Compound & Theory & Remark & d$_{TS}$(ad–S), shortest, lowest-barrier hop [Å] & Adatom height at the transition state of the easiest hop, relative to the clean surface's outermost atom [Å] & Bader charge at the transition state for the most favourable hop [e] & Absolute Hirshfeld spin moment of the adatom at the saddle point of the easiest hop [μ_B] \\
\hline
Ga adatom on single-layer 1T-ZrS$_2$ & r²SCAN+rVV10 & may depend on the cell and k-mesh & 2.60 & 1.83 & 0.69 & 0.00 \\